DFT results

According to r²SCAN ΔSCF on r²SCAN+rVV10 geometries, a surface Ti atom (bonded to 5 N, and to N of the adsorbate; 0.2 Å above the adsorbate-free surface's top heavy atom) beside the adsorbed product of the step Hf(NMe2)4 → Hf(NMe2)3* + NMe2* on clean (100) surface of TiN (surface coverage 0.86 nm⁻²) (remark: its lab check passed, but had no case like this; the program warned about the relaxation's electronic state; its calibration, in a metal, may not carry over; the product may have lower forms) has a Ti 2p3/2 core-level binding energy relative to EF (calibrated against one experimental peak) of 455.23 eV.

According to RPBE ΔSCF on r²SCAN+rVV10 geometries, a surface Ti atom (bonded to 8 Si, and to Cl of the adsorbate; level with the adsorbate-free surface's top heavy atom; one of 2 alike) beside intact adsorbed SiCl4 on bare C54-TiSi2(001) (coverage 0.64 per nm²) (remark: its lab check passed, but had no case like this; the thin slab distorts; the surface is metastable, as it has a lower form; its calibration, in a metal, may not carry over; at best metastable, as a reacted form is lower) has a Ti 2p3/2 core-level binding energy relative to EF (calibrated against one experimental peak) of 453.81 eV.